optB88-vdW//rev-vdW-DF2 gives C$_{2}$H$_{5}$(ads) → CH$_{3}$CH(ads) + H(ads) on the Rh(111) surface (remark: not checked against measurements) a reaction energy E$_{rxn}$, non-interacting separate adsorbates of -0.18 eV.